{"compound": "silica (SiO2)", "system": "PKA on the Si sublattice, α-quartz lattice, CN = 4 (O), N_atoms = 180, T = 0 K, angle of recoil to [0001] ≈ 3°, to an outward bond vector = 42°, impact parameter b = 0.9 Å for O at 4.3 Å along the recoil direction", "method": "r²SCAN molecular dynamics", "maximum kinetic energy of any atom other than the PKA at a recoil energy of 42.8 eV [eV]": 4.5, "maximum kinetic energy of any atom other than the PKA at a recoil energy of 46.9 eV [eV]": 4.6, "maximum kinetic energy of any atom other than the PKA at a recoil energy of 51.4 eV [eV]": 4.9}
{"compound": "InGaAs2", "system": "recoiling As atom, CuAu-ordered zinc blende structure, bonded to 2 Ga and 2 In, 144-atom cell at 0 K, kicked along [-1 0.25 0.08], 41° from pointing at a bonded neighbour, on a line that passes 1.6 Å from the Ga atom 1.9 Å ahead", "method": "r²SCAN molecular dynamics", "maximum kinetic energy of any atom other than the PKA at a recoil energy of 6.91 eV [eV]": 1.5, "maximum kinetic energy of any atom other than the PKA at a recoil energy of 8.29 eV [eV]": 1.7, "maximum kinetic energy of any atom other than the PKA at a recoil energy of 9.95 eV [eV]": 1.9, "maximum kinetic energy of any atom other than the PKA at a recoil energy of 11.9 eV [eV]": 2.1, "maximum kinetic energy of any atom other than the PKA at a recoil energy of 14.3 eV [eV]": 2.3, "maximum kinetic energy of any atom other than the PKA at a recoil energy of 15.7 eV [eV]": 2.4}
{"compound": "hafnium oxide (HfO2)", "system": "PKA on the Hf sublattice, monoclinic baddeleyite, a < b < c, β = 99°, bonded to 7 O, 192-atom supercell at 0 K, recoil along [-0.66 0.46 -1], 10° from pointing at a bonded neighbour, impact parameter 0.4 Å to the O atom 2.2 Å ahead", "method": "r²SCAN molecular dynamics", "maximum kinetic energy of any atom other than the PKA at a recoil energy of 42.8 eV [eV]": 7.3, "maximum kinetic energy of any atom other than the PKA at a recoil energy of 51.4 eV [eV]": 9.2, "maximum kinetic energy of any atom other than the PKA at a recoil energy of 56.3 eV [eV]": 10.3, "maximum kinetic energy of any atom other than the PKA at a recoil energy of 61.6 eV [eV]": 11.5}